| compound | symmetry | method | result |
|---|---|---|---|
| ZrPd15Sn4 intermetallic | P4/mmm, No. 123 | DFT-r2SCAN | resistivity times mean free path along worst axis 71.3 ×10⁻¹⁶ Ω m² |
| Y3PdPt8 intermetallic | R3m, No. 160 | DFT-r2SCAN | resistivity times mean free path along worst axis 15.1 ×10⁻¹⁶ Ω m² |
| HfZrCo intermetallic | Fddd, No. 70 | DFT-r2SCAN | resistivity times mean free path along worst axis 23.7 ×10⁻¹⁶ Ω m² |
| Ba2CaRh | Immm | r2SCAN+rVV10 | resistivity times mean free path along worst axis 39.9 ×10⁻¹⁶ Ω m²; spin polarisation of current 9 % |
| Yb3TaO6 (ytterbium tantalum oxide) | C2/m, No. 12 | DFT-r2SCAN | resistivity times mean free path along worst axis 151 ×10⁻¹⁶ Ω m²; spin polarisation of current -100 % |
| Mg3RhAu2In3 intermetallic | P-62m, No. 189 | DFT-r2SCAN | resistivity times mean free path along worst axis 20.5 ×10⁻¹⁶ Ω m² |
| MnPtAu6 intermetallic | C2/m, No. 12 | DFT-r2SCAN | resistivity times mean free path along worst axis 12.9 ×10⁻¹⁶ Ω m²; spin polarisation of current 29 % |
| Bi2Pd6Si | Immm, No. 71 | DFT-r2SCAN | resistivity times mean free path along worst axis 26.1 ×10⁻¹⁶ Ω m² |
| Ag2Zn3Ga8 intermetallic | Cmmm, No. 65 | DFT-r2SCAN | resistivity times mean free path along worst axis 13.3 ×10⁻¹⁶ Ω m² |
| YMg4Pt5 intermetallic | P4/mmm, No. 123 | DFT-r2SCAN | resistivity times mean free path along worst axis 15.6 ×10⁻¹⁶ Ω m² |
| YMnFe intermetallic | Imma, No. 74 | DFT-r2SCAN | resistivity times mean free path along worst axis 31.2 ×10⁻¹⁶ Ω m² |
| NbNi2B4 (niobium nickel boride) | Immm, No. 71 | DFT-r2SCAN | resistivity times mean free path along worst axis 27.8 ×10⁻¹⁶ Ω m² |